Calculations on PdCl3F (#8) with r2SCAN meta-GGA yield a mean nearest-neighbor distance dNN(F) of 1.966 angstrom and a mean nearest-neighbor distance dNN(Cl) of 2.301 angstrom.